Calculations on P substituting for C (site 3 of 4) in Ta5NbC6 [P2/m] (8.33% P) with DFT-PBEsol yield an a-axis lattice constant of 5.513 Å, a b lattice parameter of 3.178 Å, a length of lattice vector c of 7.801 Å, an average distance from the impurity site to the 6 nearest atoms of 2.422 Å and a ΔV/V (per-atom volumes) of 3.876 %.